| crystal | symmetry | system | method | remark | ⁹¹Zr principal hyperfine coupling constant of smallest magnitude [MHz] | A(⁹¹Zr) principal value (middle in magnitude) [MHz] | ⁹¹Zr principal hyperfine coupling constant of largest magnitude [MHz] |
|---|---|---|---|---|---|---|---|
| monoclinic ZrO$_2$ | No. 14 | C-on-O substitution neighboring a C-on-O substitution (CO–CO), charge +1, spin 1/2, on the O site with 3 Zr at a mean 2.09 Å and the O site with 3 Zr at a mean 2.09 Å, about C1 symmetry, nucleus: Zr with 6 O at 2.04 to 2.29 Å and 1 C at 2.36 Å, 3.27 Å from the atom with the most spin | HSE06 | hardly checked against measurements for such a metal; much of the isotropic part may be the PAW potential's error; the isotropic part is numerically unsure by about 3 MHz; the orbital term is left out, and may be large; the isotropic part lacks core polarization | -19.0 | -20.2 | -33.3 |